Q: What does VASP (PBE) give for B incorporated in Si(001) at ε = +4% under Sb exposure with Δμ(Sb) = −0.45 eV?
A: The clearing potential is -1.01 eV, the distance to a phase boundary is 0.43 eV and the segregation energy is -0.0275 eV.